Q: What does r2SCAN give for CuMn2NP2Sr2 (Immm, no. 71)?
A: The energy above competing phases is 100 meV/atom.

Task: estimate the r2SCAN+rVV10 result for CClLa (C2/m, no. 12).
Answer: density 4.47 g/cm³, energy above competing phases 33 meV/atom, cohesive energy 5.96 eV/atom and states at Fermi level 0.35 per eV per atom

Task: estimate the r2SCAN+U result for CuF6Mn2 (Pca21, no. 29).
Answer: net magnetic moment 1.00 μB/atom

Task: estimate the r2SCAN result for CsH3Pb (Pm-3m, no. 221).
Answer: net magnetic moment 0.00 μB/atom